Simulation summary

DFT-r2SCAN predicts that an In atom (neighbours O at 2.10, 2.11, 2.16 and 2.17 Å; nearest metal In at 3.15 Å; 1.96 Å from the defect) with the most spin in its sphere at an O vacancy (charge +1; the missing O was bonded to 2 In and 1 Ga; nearest metals In at 1.9 Å, In at 2.0 Å, Ga at 2.1 Å, Ga at 2.9 Å and In at 3.5 Å) in low-density amorphous InGaZnO4 (5.24 g/cm³) (remark: not checked against measurements; a learned potential made the glass; this method's Ga and In couplings were 30 to 70% too small in two measured radicals; the isotropic part lacks core polarization; this form is never the stable one in HSE06) has an isotropic part of the ¹¹⁵In hyperfine tensor of 2452 MHz, a ¹¹⁵In hyperfine coupling tensor principal component (smallest in magnitude) of 2396 MHz, a ¹¹⁵In A-tensor principal value (middle by absolute value) of 2400 MHz and a ¹¹⁵In A-tensor principal value (largest by absolute value) of 2561 MHz.